crystal & symmetry & system & functional & remark & result \\
\hline
hexagonal AgCsTe & P6_3/mmc & - & DFT-LDA & - & computed bandgap 0.3 eV \\
orthorhombic B4HfY & Pmmm & - & r2SCAN meta-GGA & - & DOS near E_F (about ±0.2 eV) 0.185 states/eV per atom; shear modulus (VRH average) 199.2 GPa; E_VRH 452.7 GPa; Voigt-Reuss-Hill Poisson ratio ν_VRH 0.136; polycrystalline longitudinal sound velocity 7.758 km/s; transverse wave speed c_T in a polycrystalline solid 5.035 km/s \\
orthorhombic Ga2N2V5Zr & Amm2 & - & r2SCAN meta-GGA & - & E_form -0.8 eV atom⁻¹ \\
NaAgGa2S4 & I-42m & - & DFT (PBEsol) & - & V/N 22 Å^3/atom \\
Sr2CuSi & R3m & on the lattice of Sr2CuGa & HSE06 hybrid DFT & - & net magnetic moment μ 0.1 μB per atom \\
monoclinic AsIn3S3 & Cm & - & HSE06 hybrid DFT & - & V/N 28 Å^3/atom \\
trigonal Ba3OS2 & P-3m1 & - & DFT (PBEsol) & - & effective mass of electrons 0.43 m_0 \\
trigonal AsGa2N2Sb & P3m1 & - & DFT (PBEsol) & - & E_form 0.2 eV atom⁻¹ \\
SnGeSi & P-3m1 & +4.5% biaxial strain in the (0001) plane, other dimensions held & HSEsol & - & DOS near E_F (about ±0.2 eV) 0.035 states/eV per atom \\
orthorhombic BaIrRh & Imma & - & WC & - & computed bandgap 0.0 eV \\
tetragonal CdGa2Sc3 & P4/mmm & - & PET-OMAD-S (machine-learned potential) & without LO-TO splitting & top zone-centre optical mode 222 cm^-1 \\
BeAg2TiS4 & I-42m & -2% uniaxial strain along [100] & HSE06 hybrid DFT & - & unit cell dimension c 11.84 Å; ρ 4.112 g/cc; mean nearest-neighbour distance 2.257 Å; minimum first-shell distance around Ti 2.279 Å; longest Ti bond length in the first coordination shell 2.279 Å; strain averaged over the two transverse directions 0.810 % \\
monoclinic HfO8TiZr2 & Pm & +2% biaxial strain in the (001) plane & SCAN & - & computed direct gap E_g,dir 4.005 eV \\
cubic Cu2SiTi & F-43m & - & WC & - & DOS near E_F (about ±0.2 eV) 0.565 states/eV per atom; average v_F 3.245 10⁵ m/s \\
rhombohedral GeSi5Sn2 & R3m & - & DFT (PBEsol) & - & V/N 24 Å^3/atom \\
hexagonal KLuO2 & P6_3/mmc & - & HSE06 hybrid DFT & - & E_form -2.8 eV atom⁻¹ \\